Formula & Case & Theory & Remark & Charge state of lowest formation energy over the whole Si band gap [e] \\
\hline
regular Si-Si bond near the interface of SiO2 on Si(001) under 1.5% biaxial tension & 1.6 Å on the Si side of interface 1, site with 1 O and 3 Si bonded neighbours & HSE06 & one site in one model; shallow levels aren't counted & 0.00 \\